Calculated properties

According to HSE06 on r2SCAN geometries, a Zn atom (neighbours O at 1.93, 2.01 and 2.02 Å; H at 1.65 Å; nearest metal Zn at 2.98 Å; 1.65 Å from the defect) at an O vacancy holding one H (charge +1; as H on metal; the missing O was bonded to 1 In and 2 Zn; nearest metals Zn at 1.8 Å, In at 2.2 Å, Zn at 2.3 Å, In at 2.8 Å and Ga at 3.1 Å) in amorphous InGaZnO4 cooled from the melt at 270 K/ps (remark: such values missed their lab check; a learned potential made the glass; includes a lasting rearrangement of the glass) has a quadrupole coupling C_Q of ⁶⁷Zn of -14.0 MHz and a field-gradient asymmetry η of 0.71.